An O atom (bonded to 2 In and 2 Zn; 3.38 Å from the defect) at an O vacancy (charge 0; the missing O was bonded to 2 In and 1 Zn; nearest metals In at 1.8 Å, Zn at 2.1 Å, In at 2.5 Å, Ga at 3.1 Å and Ga at 3.6 Å) in amorphous InGaZnO4 of low density (5.24 g/cm³) was studied in DFT (r2SCAN) (remark: not checked against measurements; a learned potential made the glass; with the core hole its sign may differ), where its initial-state O 1s binding-energy shift (relative to its element's mean in the defect-free film) equals 0.42 eV and its initial-state O 1s binding-energy shift (relative to the same atom without the defect) equals 0.14 eV.